| Compound | Space group | Method | Theoretical direct band gap [eV] |
|---|---|---|---|
| Cu6CrO8 | Fm-3m | hybrid DFT (HSE06) | 2.01 |